r²SCAN run on cubic LuY6SbSe7 (F-43m, no. 216) finished: net spin moment = 0.00 μB per atom
HSE06 run on orthorhombic K2Te2 (dipotassium ditelluride) (Pbam, no. 55) finished: calculated energy gap = 1.47 eV
HSE06 run on monoclinic ordered Sn0.5Ge0.5S (P2_1/m, no. 11) finished: calculated energy gap = 1.15 eV
r2SCAN+U run on MgMnF6 (R-3) finished: bulk modulus K = 32 GPa
r2SCAN+rVV10 run on gamma-diindium triselenide finished: net spin moment = 0.00 μB per atom
r²SCAN run on kyawthuite (bismuth antimonate) finished: calculated density = 8.31 g cm⁻³, E_hull (compound itself excluded from the hull) = -73 meV atom⁻¹, cohesive energy = 4.21 eV/atom
Boltzmann equation in the hybrid HSE06 run on monoclinic lanthanum dititanate, temperature: 300 finished: orientationally averaged κ_ph at T = 300 K from the BTE with HSE06 force constants = 1.82 W/mK, HSE06-BTE phonon thermal conductivity at 300 K, minimised over all directions = 1.04 W/mK, lattice thermal conductivity anisotropy ratio κ_max/κ_min at 300 K (BTE, HSE06) = 2.22, average fractional linewidth Γ/ω at T = 300 K from the HSE06 phonon BTE = 3.64 %, relative coherence contribution to the lattice thermal conductivity at 300 K (BTE, HSE06) = 47.13 %
r²SCAN run on Ga8As7P (F-43m) finished: shear modulus = 49 GPa, elastic modulus = 120 GPa
GGA-PBEsol run on tetragonal LiThRh2 (P4/mmm, no. 123) finished: net spin moment = 0.00 μB per atom
HSE06 run on orthorhombic Cu2Se (cuprous selenide) (Pca2_1, no. 29) finished: calculated energy gap = 0.86 eV; vs experiment: Cu2Se (phase not stated): band gap 1.2 eV
GGA-PBEsol run on trigonal ScHfNb4 (P-3m1, no. 164) finished: net spin moment = 0.00 μB per atom
r²SCAN run on cubic Nd2Ge2O7 (neodymium digermanate) (Fd-3m, no. 227) finished: mean atomic volume = 11.9 Å³/atom
r²SCAN run on orthorhombic Rb5AlO4 (Pbca, no. 61) finished: net spin moment = 0.00 μB per atom
r2SCAN+D4 run on monoclinic HgV2O6 (mercury(II) metavanadate) (C2/m, no. 12) finished: E_hull (compound itself excluded from the hull) = -14 meV atom⁻¹
an optimally tuned hybrid with spin-orbit coupling run on monoclinic ordered Sc0.125Ga0.875N (Cm, no. 8) finished: calculated energy gap = 3.61 eV
r2SCAN+U run on monoclinic Cu2Ta4O11 (P2_1/m, no. 11) finished: net spin moment = 0.00 μB per atom